trigonal CsKSnF$_6$ (P3m1) | TPSS (remark: doubtful: the cell and its end members may not have kept one structure) | mixing enthalpy with respect to P$\bar{3}$m1 K$_2$SnF$_6$ and P$\bar{3}$m1 Cs$_2$SnF$_6$: 11.48 meV per atom